Computed values

SiH<sub>2</sub>I<sub>2</sub>* → SiH<sub>2</sub>I* + I* on the Si-terminated NbSi<sub>2</sub>(10-12) surface with 7.8 CH<sub>3</sub>/nm² preadsorbed (slab cell with a surface area of 1.53 nm²) was studied in rev-vdW-DF2 (remark: the saddle has no imaginary mode on a rigid slab; the surface itself rearranges; the layer rearranges into a higher form than its reference, and a lower one may exist; may include a further rebuilding of the surface; an earlier saddle may be higher), where its I-Si bond length in the transition state (breaking bond) equals 3.29 angstrom, its Bader charge on the adsorbate in the transition state (net) equals -0.55 e and its change in forward activation energy on including zero-point energy equals -0.01 eV.